AgGaTeS [Cc]
functional: HSEsol
net magnetic moment: 0.0 μB per atom

Cd2Si2Sb3P [C2]
functional: r²SCAN
formation energy: 0.0 eV per atom

Sc4MgAg3 [Pmmm]
functional: r²SCAN
shear modulus: 34 GPa
Young's modulus: 88 GPa

Ta3Nb [Fm-3m]
functional: r²SCAN
net magnetic moment: 0.0 μB per atom

Rh6Sn4B [P63/mmc]
functional: r²SCAN
net magnetic moment: 0.0 μB per atom

CaGa2Sb2 [R-3m]
functional: r²SCAN
density: 5.04 g/cm³
energy above competing phases: 15 meV/atom
cohesive energy: 3.13 eV/atom
states at Fermi level: 0.04 per eV per atom

Na3CrF6 [P21/c]
functional: r²SCAN+rVV10
remark: the magnetic order is undecided
net magnetic moment: 0.3 μB per atom

beta-PbO2 [P42/mnm]
functional: r²SCAN
elongation of the equilibrium shape: 1.16
flatness of the equilibrium shape: 1
share of the equilibrium shape on its main form of face: 40 %
mean surface energy of the equilibrium shape: 0.92 J/m²
formation energy of a 5 nm particle: -0.860 eV per atom
sphericity of the equilibrium shape: 0.93

ScGa7Nb8O32 [Cm]
functional: r²SCANh
volume: 12 Å³ per atom

Sc5AsSe4 [Immm]
functional: r²SCAN
density: 5.01 g/cm³
energy above competing phases: 20 meV/atom
cohesive energy: 5.10 eV/atom
states at Fermi level: 0.54 per eV per atom

Li3NbS4 [P-43m]
functional: r²SCAN
net magnetic moment: 0.0 μB per atom

GaS2 [P-1]
functional: HSE06+D3
volume: 21 Å³ per atom

TiV2C2 [Immm]
functional: GGA-PBEsol
bulk modulus: 217 GPa

SmNb2N4 [Cmcm]
functional: r²SCAN
formation energy: -1.4 eV per atom

Pb5Hf5O14 [P1]
functional: r²SCAN+U+rVV10
net magnetic moment: 0.0 μB per atom

orthorhombic perovskite BiInO3 [Pna21]
functional: r²SCANh
formation energy: -1.5 eV per atom